First-principles data

Q: What does DFT-r2SCAN give for Sc2CdTe4 (I-4) (-4.5% uniaxial strain along [001])?
A: The V/N is 37.0 Å³ per atom.

Q: What does DFT-PBEsol give for NbTiCrN3 (P-3m1) (+1.2% uniaxial strain along [0001])?
A: The lattice parameter along the a axis is 2.996 Å, the c is 14.59 Å, the calculated density is 6.874 g cm⁻³, the mean NN distance is 2.099 Å, the minimum first-shell distance around N is 2.055 Å and the d_max from N to its first coordination shell is 2.181 Å.

Q: What does DFT-PBE give for TiPbSr2O6 (P4mm)?
A: The V/N is 15.2 Å³ per atom.

Task: estimate the DFT-PBEsol result for LaCuOSe (P4/nmm) (-1.5% biaxial strain in the (110) plane, other dimensions held).
Answer: minimum optical phonon frequency ω_min at the Γ point (imaginary modes negative) 59.47 1/cm, mean high-frequency relative permittivity 8.354 and zero-frequency electronic refractive index (directional average) 2.890

Task: estimate the DFT (LDA) result for Pt3PbCaO8 (R3m) (-1.5% uniaxial strain along [11-20]).
Answer: lattice parameter along the a axis 6.255 Å, c 15.62 Å, calculated density 9.142 g cm⁻³, mean NN distance 2.057 Å, minimum first-shell distance around Pt 2.002 Å and d_max from Pt to its first coordination shell 2.028 Å

Task: estimate the RPBE result for LaBiAl2O6 (Fm-3m) (on the lattice of LaLuAl2O6).
Answer: average electron effective mass 0.26 mₑ

Q: What does rSCAN give for MoO2 (P42nm) (on the lattice of MnO2)?
A: The D(E) averaged from about 0.4 eV below to about 0.4 eV above EF is 0.577 states/eV per atom.

Q: What does MACE-MPA-0 (machine-learned potential) give for Ni3Pt3Fe2 (C2/m) (-1% biaxial strain in the (001) plane)?
A: The V/N is 13.1 Å³ per atom.

Q: What does PBE+D3(BJ) give for SnSClI (Cm) (on the lattice of SnSeClI)?
A: The calculated VBM–CBM gap is 0.00 eV.

Task: estimate the DFT-PBE result for VNbTa2O10 (Pmm2) (remark: doubtful: it includes the strain energy of another functional's geometry).
Answer: ΔEf -2.58 eV atom⁻¹

Task: estimate the GLLB-SC result for a sheet of In2GaAlSe6.
Answer: hole effective mass mh* harmonically averaged over directions 0.512 mₑ

Q: What does r2SCAN+rVV10 give for Sc2Ge2Te5 (P-3m1) (+0.5% biaxial strain in the (11-20) plane) (remark: doubtful)?
A: The hole effective mass mh* harmonically averaged over directions is 0.863 mₑ.

Task: estimate the DFT-r2SCAN result for Pt3AgB (P6/mmm).
Answer: D(E) averaged from about 0.2 eV below to about 0.2 eV above EF 0.323 states/eV per atom

Task: estimate the DFT-PBE result for a two-dimensional structure of SnSSe (+3% biaxial strain in its plane).
Answer: average electron effective mass 0.37 mₑ

Q: What does RPBE give for MnTe (Fm-3m) (remark: not the ground state)?
A: The DOS at EF is 0.495 states/eV per atom, the average Fermi velocity is 5.168 10⁵ m/s, the spin polarization ratio near the Fermi energy is 7.52 % and the largest local spin magnetic moment μ_spin is 4.409 Bohr magnetons.
As measured, MnTe (NiAs type, P63/mmc) has an ordered moment of 5 μB (for Mn).

Q: What does PET-OMat-S (machine-learned potential) give for RuMoN2 (R-3m) (at 2 GPa)?
A: The V/N is 9.8 Å³ per atom.

Q: What does DFT-PBE give for bcc Au?
A: The DOS at EF is 0.303 states/eV per atom, the average Fermi velocity is 13.67 10⁵ m/s, the elastic modulus C11 is 131.4 GPa, the elastic modulus C12 is 141.1 GPa and the elastic modulus C44 is 56.01 GPa.

Q: What does DFT-HSE06 give for TiBaS3 (Amm2) (remark: doubtful: the step to a band edge, which was taken from another method's bands, may not hold here)?
A: The calculated min. direct gap is 1.091 eV.
Experimentally, TiBaS3 (hexagonal, P63cm) has a band gap of 0.3 eV (approximate value).

Q: What does PET-MAD-S 1.6 (machine-learned potential) give for CsInSeTe (Pmm2)?
A: The V/N is 43.0 Å³ per atom.

Task: estimate the DFT-PBEsol result for a two-dimensional structure of Sb2SeTe2 (remark: without LO-TO splitting).
Answer: top zone-centre optical mode 186 1/cm

Task: estimate the DFT (LDA) result for WV3Se4Te4 (P3m1) (remark: doubtful: it includes the strain energy of another functional's geometry).
Answer: ΔEf -0.41 eV atom⁻¹

Q: What does PET-OMAD-S (machine-learned potential) give for AlGaAsSb (C2/m)?
A: The incompressibility is 69 GPa.

Q: What does GFN1-xTB (tight binding) give for Ge7Si5 (P3m1)?
A: The V/N is 23.3 Å³ per atom.

Q: What does DFT-PBE give for a sheet of Mo3S4Se2 (remark: doubtful)?
A: The EA is 3.72 eV.